r²SCAN with HSE06 band edges predicts that tin substituting for bismuth in SrBi6O4(PO4)4 (space group P-1) (crystallographic site 2i, (x, y, z) = (0.19, 0.7, 0.67)) (remark: further charges may be stable) has a transition level (1+/1−) above E_v of 2.36 eV and a transition level (1+/1−) below E_c of 2.57 eV.

r²SCAN with HSE06 band edges gives a vacancy on the copper sublattice in Cu2GaAlSe2S2 (space group C2) (2a site (0, 0, 0), most favorable growth conditions for the defect) a formation energy with the Fermi level at midgap of -0.35 eV.

r²SCAN+rVV10 with HSE06 band edges predicts that hydrogen in an interstitial position in CdInAsS (space group R3m) has a donor level (1+/0) above E_v of 0.91 eV and a donor level (1+/0) below E_c of 0.01 eV.

r²SCAN with HSE06 band edges gives vanadium substituting for calcium in Ca2AgBiS4 (space group Fmm2) (defect formation energy minimized over growth conditions) a formation energy E_f of the defect with charge +3 for a Fermi level at the top of the valence band of 0.61 eV, a formation energy E_f of the defect with charge +2 for a Fermi level at the top of the valence band of 0.31 eV, a formation energy E_f of the defect with charge +1 for a Fermi level at the top of the valence band of 0.42 eV, a formation energy E_f of the defect with charge 0 for a Fermi level at the top of the valence band of 0.93 eV and a formation energy E_f of the defect with charge -1 for a Fermi level at the top of the valence band of 2.79 eV.

r²SCAN+rVV10 with HSE06 band edges predicts that Tb on Bi's site in orthorhombic BiSbSe3 (space group Pnma) has an E_ZPL (hole capture, initial charge +1) of 0.81 eV, a relaxation energy for hole capture in charge state +1 of 0.61 eV, an avg. phonon energy (h⁺ capture at q = +1) of 3 meV, a lower bound to the Huang-Rhys S factor for hole capture at a centre in charge state +1 of 222.2 and a classical energy barrier for hole capture by multiphonon emission at charge +1 of 0.02 eV.

r²SCAN+U predicts that the (001) BaMoO3 surface (space group C222_1) (top layer BaO3, then Mo, from the bulk band edges) has a conduction band minimum below the vacuum level of 1.89 eV.

DFT-r2SCAN predicts that a neutral vacancy on the lanthanum sublattice in La2RuAgN (space group P4/mmm) (La-rich chemical potentials) has a formation energy of the unrelaxed defect of 3.50 eV and a Δμ_tot of 0.0 μB.

r²SCAN with HSE06 band edges gives the tin self-interstitial in SrSnS3 (space group Pnma) (remark: further charges may be stable) a transition level (4+/3+) above E_v of 0.35 eV, a transition level (4+/3+) below E_c of 1.25 eV, a triple donor level (3+/2+) above E_v of 0.41 eV, a triple donor level (3+/2+) below E_c of 1.20 eV, a double donor level (2+/1+) above E_v of 1.24 eV and a double donor level (2+/1+) below E_c of 0.37 eV.

DFT-r2SCAN predicts that the Ni–Zr exchange defect in Zr2NiP (space group P2_1/m) (charge: 0) has a ΔE for site exchange of a nearby atom pair of 4.65 eV.

DFT-r2SCAN predicts that a neutral vacancy on the phosphorus sublattice in La2AuP2O (space group C2/m) (under P-rich conditions, 4i site with fractional coordinates 0.45, 0, 0.86) has a formation energy of 1.80 eV.

DFT-r2SCAN predicts that the (001) Pd5Te surface (space group C2/m) (top layer half a plane of Te, then Pd) has a WF of 4.84 eV.

DD-RSH-CAM predicts that P on Si's site in Ca2SiS4 (space group Pnma) (remark: further charges may be stable) has a transition level (1+/1−) above E_v of 3.35 eV, a transition level (1+/1−) below E_c of 1.93 eV, a transition level (1−/3−) above E_v of 4.91 eV and a transition level (1−/3−) below E_c of 0.37 eV.

r²SCAN+rVV10 with HSE06 band edges gives gallium substituting for germanium in Ge4SeS3 (space group P-1) (2i, frac. coords. 0.38 0.25 0.88, growth conditions minimizing the defect's E_form) a formation energy E_f of the defect with charge 0 for a Fermi level at the top of the valence band of 1.12 eV and a formation energy E_f of the defect with charge -1 for a Fermi level at the top of the valence band of 1.67 eV.

DFT-r2SCAN gives a random alloy of Sn0.75Ir0.25O2 (space group P42/mnm) (remark: Its Ir was calculated without spin, though such an ion may have a moment. In our three tests the state with spin was the lower, so these values may be a wrong state's) a volume of 11.8 A^3/atom.

r²SCAN+U gives the (110) surface of CaMnSi2O6 (space group C2/c) (ending in O over Mn, from the bulk band edges) a conduction band minimum below the vacuum level of 2.22 eV.

r²SCAN with HSE06 band edges gives lithium substituting for silver in silver nitrate (space group R3c) (assuming phase equilibrium with the bulk decomposition products) a formation energy with the Fermi level at midgap of 0.19 eV.

DFT-HSE06 gives Cr on Zn's site in Hg2CdZnS4 (space group I-42m) a double donor level (2+/1+) above E_v of 0.20 eV, a double donor level (2+/1+) below E_c of 1.17 eV, a donor level (1+/0) above E_v of 0.83 eV and a donor level (1+/0) below E_c of 0.54 eV.

r²SCAN with HSE06 band edges gives magnesium substituting for gallium in strontium gallate (space group P2_1/c) (4e Wyckoff site, (x, y, z) = (0.3, 0.59, 0.89)) (remark: further charges may be stable) a PL FWHM (300 K, electron capture, initial charge 0) of 0.78 eV.

DFT-HSE06 predicts that the (100) surface of Cs2MnBr4 (space group Pnma) (ending in Cs over 2 Br, Br, Mn and Cs, from the bulk band edges) has a VBM depth below vacuum of 6.54 eV.

DFT-r2SCAN predicts that the (001) SrAlNbO5 surface (space group C2/c) (top layer half a plane of SrAlO, then O) has an E_surf of 1.28 J/m².

DFT-r2SCAN gives a neutral vacancy on the manganese sublattice in HfZrMnIr (space group F-43m) (Mn-rich chemical potentials) a formation energy of the unrelaxed defect of 0.08 eV and a Δμ_tot of 0.0 μB.

r²SCAN+rVV10 predicts that Al as a dilute alloying solute in pyrite-type platinum dibismuthide (remark: it replaces Bi; with a chemical potential of -0.26 eV for the replaced atom) has a heat of solution with respect to the pure elemental solute of -0.10 eV.

DFT-r2SCAN predicts that the (001) surface of Ca2Cu2Ga (space group Immm) (ending in Ca over Cu2Ga) has a WF of 2.13 eV.

DFT-HSE06 predicts that tellurium on the zinc site in Zn3Te2Se (space group Cc) (site 4a: 0.03 0.42 0.02) has a double acceptor level (1−/2−) above E_v of 1.66 eV and a double acceptor level (1−/2−) below E_c of 0.57 eV.

DFT-HSE06 gives chlorine hopping between interstitial positions in gallium arsenide (+1 charge state) (remark: not checked against measurements) a migration barrier in all three dimensions of 1.22 eV.

DFT-HSE06 predicts that the (10-11) corundum-type indium(III) sulfide surface (top layer S, then In, from the bulk band edges) has a VBM depth below vacuum of 7.21 eV.

DFT-r2SCAN gives the (011) DyZn2 surface (space group Imma) (top layer DyZn, then Zn) a directionally averaged tensile surface stress of 0.9 N/m.

DFT-HSE06 predicts that lithium substituting for cadmium in CdZn4Se4S (space group Imm2) (remark: further charges may be stable) has an acceptor level (0/1−) above E_v of 0.07 eV and an acceptor level (0/1−) below E_c of 2.23 eV.

DFT-r2SCAN gives the (001) barium tetraborate surface (space group Pnma) (top layer BaB2O3 (out of BaB4O3), then 2 B (out of BaB4O3), 4 O, 4 O, BaB4O3 and BaB4O3) a directionally averaged tensile surface stress of 0.7 N/m.

r²SCAN+rVV10 predicts that PaNBr (space group R-3m) has a calculated SOC-corrected minimum direct gap of 0.41 eV.

r²SCAN with HSE06 band edges gives magnesium substituting for lithium in half-Heusler LiAlGe (defect formation energy minimized over growth conditions) a formation energy with the Fermi level at midgap of 0.43 eV.

DFT-r2SCAN predicts that the (110) Sc2MoO6 surface (space group P4_2/mnm) (top layer O, then 2 O, from the bulk band edges) has a VBM depth below vacuum of 7.40 eV.